| compound | system | method | remark | D(0 K) [eV] |
|---|---|---|---|---|
| the gas-phase dissociation Mg(NH2)(NHtBu)⁺ → Mg(NHtBu)⁺ (rearranged) + NH2 | - | ωB97M-V//ωB97X-D3(BJ) | not checked against measurements | 2.69 |
| gas-phase dissociation Te(OH)(OtBu)⁻ → Te(OH) + OtBu⁻ | - | ωB97M-V//ωB97X-D3(BJ) | not checked against measurements | 1.70 |
| gas-phase dissociation W(CO)4(py)⁺ → W(CO)3(py) + CO⁺ | py: pyridine | ωB97M-V//ωB97X-D3(BJ) | not checked against measurements; far from the other functionals | 9.21 |
| gas-phase dissociation Ga(NH2)(NHtBu)2⁻ → Ga(NH2)(NHtBu)⁻ + NHtBu | - | ωB97M-V//ωB97X-D3(BJ) | not checked against measurements; the ion is at best metastable | 1.88 |
| gas-phase dissociation YH(NMe2)2⁺ → YH(NMe2) + NMe2⁺ (rearranged) | - | ωB97M-V//ωB97X-D3(BJ) | not checked against measurements | 2.26 |
| gas-phase dissociation MnCp(CO)2(N2)⁺ → MnCp(CO)2 + N2⁺ | - | ωB97M-V//ωB97X-D3(BJ) | not checked against measurements; the double hybrid and the other functionals disagree; a ground state's spin is unsure | 9.83 |
| breakup of the free negative ion LaCl2(NiPr2)⁻ into LaCl(NiPr2) and Cl⁻ fragments | - | ωB97M-V//ωB97X-D3(BJ) | not checked against measurements | 2.67 |
| the gas-phase dissociation AsMe2(NiPr2)⁺ → AsMe(NiPr2)⁺ + CH3 | - | ωB97M-V//ωB97X-D3(BJ) | not checked against measurements; the ion is at best metastable | 1.59 |
| gas-phase dissociation V(NtBu)F3⁺ → V(NtBu)F2⁺ + F | - | ωB97M-V//ωB97X-D3(BJ) | not checked against measurements; the double hybrid and the other functionals disagree; spin-contaminated; the ion is at best metastable | 3.72 |